Computed values

| compound | symmetry | case | theory | remark | result |
|---|---|---|---|---|---|
| α-Al2O3 | R-3c | F on O's site next to Mg on Al's site | PBE0 | - | donor level (+/0) above E_v 0.67 eV; transition level (0/2-) above E_v 8.35 eV |
| spodumene (LiAlSi2O6) | - | Si-site vacancy | r2SCAN with HSE06 band edges | further charges may be stable | triple donor level (3+/2+) above E_v 0.84 eV; triple donor level (3+/2+) below E_c 6.70 eV; double donor level (2+/+) above E_v 1.38 eV; double donor level (2+/+) below E_c 6.16 eV; donor level (+/0) above E_v 2.15 eV; donor level (+/0) below E_c 5.40 eV |
| InGaZnO4 | P2/m | Mg–W defect pair (Mg_Zn–W_In), an ordered alloy | PBE0 | Mg_Zn–W_In(+3) may not be converged | triple donor level (3+/2+) above E_v 2.43 eV |
| lambda-PrBO3 | - | O-site F, site 4c at 0.1 0.25 0.57 | HSE06 | 4f levels left out | transition level (+/-) above E_v 4.59 eV; transition level (+/-) below E_c 1.75 eV |
| h-BN | P6_3/mmc | B-site Cd | DD-RSH-CAM | - | acceptor level (0/-) above E_v 3.14 eV; acceptor level (0/-) below E_c 3.59 eV |
| C15H15NSe2 | P-1 | H vacancy, site 2i at 0.05 0.47 0.38 | r2SCAN+rVV10 with HSE06 band edges | - | donor level (+/0) above E_v 0.45 eV; donor level (+/0) below E_c 3.35 eV; acceptor level (0/-) above E_v 2.92 eV; acceptor level (0/-) below E_c 0.88 eV |
| polar orthorhombic HfO2 | Pca2_1 | Sc–Sr defect pair (Sc_Hf–Sr_Hf) | PBE0 | the host may rearrange around Sc_Hf–Sr_Hf(+2); the host may rearrange around Sc_Hf–Sr_Hf(+1) | double donor level (2+/+) above E_v 0.75 eV |
| Cd4ZnS5 | R3m | Al on Zn's site | HSE06 | - | donor level (+/0) above E_v 2.17 eV; donor level (+/0) below E_c 0.03 eV |
| rutile SnO2 | - | O-site N | HSE06 | N_O(+4) may not be converged; the host may rearrange around N_O(+4) | transition level (4+/0) above E_v 0.78 eV; transition level (4+/0) below E_c 2.07 eV |
| CsSb(PO4)2 | P-3 | Cs vacancy | HSE06 | further charges may be stable | acceptor level (0/-) above E_v 0.81 eV; acceptor level (0/-) below E_c 4.42 eV |
| 2H-WS2 | P63/mmc | C on S's site next to C on S's site | HSE06 | - | acceptor level (0/-) above E_v 0.36 eV; acceptor level (0/-) below E_c 1.15 eV; double acceptor level (-/2-) above E_v 0.91 eV; double acceptor level (-/2-) below E_c 0.60 eV |
| Y2Te3 | R-3m | Li in an interstitial position | HSE06 | - | donor level (+/0) above E_v 1.47 eV; donor level (+/0) below E_c 0.04 eV |
| La3YO6 | Ia-3 | Y-on-La antisite | r2SCAN with HSE06 band edges | - | donor level (+/0) above E_v 0.53 eV; donor level (+/0) below E_c 3.99 eV |
| α-quartz SiO2 | P3_221 | C–Zr defect pair (C_Si–Zr_Si) | HSE06 | - | donor level (+/0) above E_v 1.16 eV; donor level (+/0) below E_c 6.63 eV; acceptor level (0/-) above E_v 6.44 eV; acceptor level (0/-) below E_c 1.34 eV |
| Ca2SiB2O7 | P-42_1m | Ca-site vacancy | DD-RSH-CAM | - | double acceptor level (-/2-) above E_v 3.76 eV; double acceptor level (-/2-) below E_c 6.03 eV |
| ordered Cd0.5Zn0.5Te | R3m | Cd-site Ho | HSE06 | 4f levels left out | donor level (+/0) above E_v 1.67 eV; donor level (+/0) below E_c 0.01 eV |